First-principles data

formula	space group	method	G [GPa]	Young's modulus [GPa]
TiVO3 (titanium vanadium oxide)	R3c	r2SCAN+U	83	217